First-principles data

We ran WC on Cu₃TeS₃Cl (space group R3m) (+3% biaxial strain in the (0001) plane) and found that its orientationally averaged effective hole mass (harmonic average) is 0.750 mₑ.
We ran rSCAN on PtCoSe₂ (space group R3̄m) and found that its electronic DOS in a window of about ±0.2 eV centered on the Fermi energy is 0.702 states/eV per atom and its mean Fermi speed is 3.151 10⁵ m/s.
We ran SevenNet-l3i5 (machine-learned potential) on PbGeO₂ (space group Cmc2₁) (remark: without LO-TO splitting) and found that its highest phonon wavenumber at q = 0 (without LO–TO splitting) is 522 cm-1.
When TiOF₂ (space group P4/mmm) is calculated with GW (G0W0@LDA), the calculated minimum vertical band gap is 4.182 eV.
When SrCd2As2 (space group P-3m1) (on the lattice of SrCu2As2) is calculated with rSCAN, the calculated bandgap is 0.65 eV.
When LaY₂ (space group P6̄m2) (+1.2% uniaxial strain along [11-20]) is calculated with GGA-PBE, the mean atomic volume is 34.5 Å3/atom.
We ran GFN1-xTB (tight binding) on Sn2Si3Ge5 (space group I-4m2) and found that its bulk modulus K is 72 GPa.
We ran PBE+U on Mg₂FeNbO₆ (space group P2₁/m) and found that its largest on-site spin moment is 4.290 Bohr magnetons.
We ran GGA-PBE on SrPbZrTiO₆ (space group Pmm2) (-3% uniaxial strain along [001]) and found that its calculated minimum vertical band gap is 2.740 eV.
When P (space group Cmce) is calculated with PBE+D3(BJ), the d_max from P to its first coordination shell is 2.253 Å.
We ran GGA-PBE on AlTaO₄ (space group P2/c) (remark: doubtful: it includes the strain energy of another functional's geometry) and found that its energy relative to the Pnc2 phase is -27.52 meV atom⁻¹.
When CaLa₂Zr (space group P3̄m1) is calculated with GGA-PBE, the enthalpy of formation is 0.16 eV atom⁻¹.
When HfZrO4 (space group R-3m) (at 3 GPa) is calculated with GGA-PBEsol, the mean atomic volume is 10.6 Å3/atom.
When ordered Hf₀.₂₅Ti₀.₇₅Si (space group P2₁/m) is calculated with PET-OMat-S (machine-learned potential), the total energy with respect to the Pm configuration with 30% unlike-atom pairs is 2.409 meV atom⁻¹.
We ran r²SCAN on IrSb₃ (space group Im3̄) (-0.8% uniaxial strain along [111]) and found that its ΔE vs. the undeformed cell is 0.757 meV atom⁻¹ and its longitudinal stress in uniaxial tension (+) or compression (−) is -1.206 GPa.
We ran PET-OMat-S (machine-learned potential) on Pb₃Ge₅ (space group Pmm2) and found that its mean atomic volume is 30.8 Å3/atom.
When In₄N₃P (space group Pmm2) is calculated with r²SCAN, the density is 6.221 g/cm3, the average nearest-neighbor distance is 2.222 Å, the a-axis length is 3.690 Å, the length of lattice vector b is 7.450 Å, the length of lattice vector c is 5.168 Å and the average distance from the P site to its 4 nearest neighbors is 2.482 Å.
When Zn2CdS3 (space group Cmc21) is calculated with HSE06@PBE, the calculated bandgap is 2.84 eV.
We ran GGA-PBE on B1 AlN (-1% biaxial strain in the (111) plane) and found that its ΔE vs. the undeformed cell is 3.758 meV atom⁻¹ and its mean in-plane stress σ∥ (positive = tensile) is -7.298 GPa.
We ran PET-OMat-S (machine-learned potential) on WSiC₂ (space group P6₃mc) and found that its mean atomic volume is 11.7 Å3/atom.
When hexagonal NiSe (space group P6₃/mmc) (+1% biaxial strain in the (0001) plane) is calculated with GGA-PBE, the calculated bandgap is 0.00 eV.
When TiPt₂Pd (space group P4mm) (on the lattice of TiCo2Pd) is calculated with GGA-PBEsol (remark: doubtful), the electronic DOS in a window of about ±0.2 eV centered on the Fermi energy is 1.005 states/eV per atom and the largest on-site spin moment is 0.049 Bohr magnetons.
When a 2D sheet of Mo₂ReS₃Se₃ (-0.75% biaxial strain in its plane) is calculated with r²SCAN (remark: doubtful), the vacuum work function is 4.12 eV.
When pyrite-type RuSe₂ is calculated with AM05 (remark: without LO-TO splitting), the highest phonon wavenumber at q = 0 (without LO–TO splitting) is 284 cm-1.
When WGeSi (space group I4mm) (+0.75% biaxial strain in the (100) plane) is calculated with LAK, the electronic DOS in a window of about ±0.2 eV centered on the Fermi energy is 0.095 states/eV per atom.
We ran GGA-PBEsol on Hf₂TiSiO₈ (space group I4̄m2) and found that its mean atomic volume is 11.4 Å3/atom.
When Ge₂HfTiO₆ (space group Fm3̄m) is calculated with GW (G0W0@PBE), the calculated bandgap is 1.84 eV.
We ran GGA-PBEsol on PNbO4 (space group Cmmm) and found that its mean atomic volume is 9.4 Å3/atom.
We ran r²SCAN on cubic ZrO₂ (space group Fm3̄m) and found that its enthalpy of formation is -3.69 eV atom⁻¹. Experiment gives ZrO2 (phase not stated) a formation enthalpy of -1097 kJ/mol (298 K).
We ran WC on HfCoNiSi₂ (space group I4̄m2) (-2.4% biaxial strain in the (001) plane, other dimensions held) and found that its electronic DOS in a window of about ±0.2 eV centered on the Fermi energy is 0.676 states/eV per atom.
We ran GLLB-SC on Cu₂InScO₄ (space group P3̄m1) (remark: doubtful) and found that its orientationally averaged effective hole mass (harmonic average) is 2.688 mₑ.
When ordered In₀.₃₇₅Ga₀.₆₂₅P (space group P3m1) is calculated with GFN1-xTB (tight binding), the bulk modulus K is 71 GPa.